Ni$_{2}$CoPt$_{6}$Mg$_{3}$ [C2/m, No. 12] by rev-vdW-DF2 → magnetic moment 0.30 μ_B/atom
Ru$_{2}$MnTi [P4/mmm, No. 123] by PBEsol → magnetic moment 0.79 μ_B/atom
SnNiPd$_{2}$ [Fm-3m, No. 225], lattice parameters set to Pd$_{2}$AgSn values by LDA → magnetic moment 0.00 μ_B/atom
CrRbS$_{2}$ [R3m, No. 160], +1% biaxial strain parallel to (10-10) by MS-PBEl → magnetic moment 0.75 μ_B/atom
NiF$_{3}$ [Pm-3m, No. 221] by MS1 → magnetic moment 0.25 μ_B/atom
Rh2Co3Ni [C2/m], -1% uniaxial strain along [001] by LDA → magnetic moment 1.04 μ_B/atom
TiScS [P4/nmm, No. 129] by r2SCAN → magnetic moment 0.24 μ_B/atom
Co$_{2}$LiSi [Fm-3m, No. 225], lattice parameters set to MnCo$_{2}$Si values by r2SCAN-L → magnetic moment 0.00 μ_B/atom